DFT results

indium monophosphide [#216], 90° partial dislocation of Shockley type, Burgers vector 1/6⟨112⟩, line along ⟨110⟩, glide plane (111), core structure: glide set, with the single-period reconstruction, dipole array with cores 20 Å apart by r2SCAN (remark: not checked against measurements) -> shortest In-P bond length at the In core 2.51 Å, maximum In–P bond length at the In core 2.67 Å, length of the In-In bond at the In dislocation core 2.83 Å